amorphous InGaZnO₄ quenched at 270 K/ps, Ga atom (neighbours O at 1.80, 1.81, 1.87 and 1.88 Å; nearest metal Zn at 2.91 Å; 2.34 Å from the defect) at interstitial H (charge +1; as a hydroxyl; nearest metals Ga at 2.3 Å, Ga at 2.7 Å, Zn at 2.7 Å, In at 2.8 Å and Zn at 3.0 Å) by r2SCAN ΔSCF (remark: not checked against measurements; a learned potential made the glass; without the cell's charged background, about 0.2 eV higher per unit of positive charge) → Ga 2p core-level binding energy shift relative to the Ga average in the defect-free film 0.42 eV